Simulation summary

Task: estimate the GGA-PBEsol result for Mg4HfZrO8 [C2/m, no. 12] (remark: doubtful).
Answer: hole mass (harmonic mean over directions) 1.785 m_e

Q: What does GGA-PBEsol give for CaCo2Zn9 [P6/mmm, no. 191] ((0001) biaxial strain, ε = -1.2%)?
A: The volume is 15 Å³ per atom.

Q: What does GLLB-SC give for HfGeSi2O8 [Imm2, no. 44] ((001) biaxial strain, ε = +1%)?
A: The hole mass (harmonic mean over directions) is 2.309 m_e.

Task: estimate the DFT-LDA result for Fe2PtNi [Pmmm, no. 47].
Answer: density of states within about 0.2 eV of the Fermi level 0.681 states/eV per atom, mean Fermi velocity 3.745 10⁵ m/s, spin polarisation near the Fermi level -26.69 % and largest spin moment on one atom 2.574 μB

Task: estimate the DFT-LDA result for In2B3P5 [Fmm2, no. 42] (at 0.5 GPa).
Answer: volume 18 Å³ per atom

Task: estimate the GGA-PBE result for GaAl5N6 [Pm, no. 6] (remark: doubtful).
Answer: hole mass (harmonic mean over directions) 0.650 m_e

Q: What does SevenNet-0 (machine-learned potential) give for Ru2Co3Ni3 [P4mm]?
A: The lowest optical phonon at the zone centre (negative if imaginary) is 109.4 cm⁻¹.

Task: estimate the r²SCAN+rVV10 result for Ga2SeS [P3m1] (at 4.5 GPa).
Answer: mean electron mass 0.38 electron masses

Q: What does r²SCAN give for HfSiSe [P4/nmm, no. 129] ((001) biaxial strain, ε = -2%) (remark: doubtful: it relaxed to a cell whose proportions differ from the given one's by over 8%; without LO-TO splitting)?
A: The top optical phonon is 332 cm⁻¹.

Task: estimate the GGA-PBEsol result for FeRu [P4/mmm] (+0.5% uniaxial strain along [100]) (remark: doubtful).
Answer: lattice constant c 3.538 Å, density 11.10 g/cm³, mean distance to the nearest neighbour 2.539 Å, shortest distance from Fe to its first shell of neighbours 2.539 Å, longest distance from Fe to its first shell of neighbours 2.583 Å and mean transverse strain -0.126 %

Q: What does GGA-PBEsol give for ordered Mg0.6Zn0.4O [I4/mmm, no. 139]?
A: The lattice constant a is 2.997 Å, the lattice constant c is 21.17 Å, the density is 4.956 g/cm³ and the mean distance to the nearest neighbour is 2.105 Å.

Task: estimate the DFT-LDA result for ordered In0.5Al0.5P [P-4m2, no. 115].
Answer: volume 22 Å³ per atom

Task: estimate the GGA-PBEsol result for TiN (under uniaxial strain of +1% in the [110] direction).
Answer: calculated band gap 0.0 eV
In the lab, unstrained TiN (rock-salt (B1), Fm-3m) shows a band gap of 0 eV (a metal, no gap).

Task: estimate the HSE result for ordered Sn0.2Si0.3Ge0.5 [I-4m2, no. 119] ((001) biaxial strain, ε = +2.4%).
Answer: calculated band gap 0.5 eV

Task: estimate the GGA-PBE result for VSn3S7Te [R3m, no. 160].
Answer: density 4.267 g/cm³, mean distance to the nearest neighbour 2.516 Å, lattice constant a 7.690 Å, lattice constant c 17.31 Å and mean distance from the V site to its 6 nearest neighbours 2.404 Å

Q: What does r²SCAN give for rutile GeO2 ((001) biaxial strain, ε = -1.5%)?
A: The energy relative to the unstrained cell is 6.590 meV/atom and the mean in-plane stress, positive in tension is -6.456 GPa.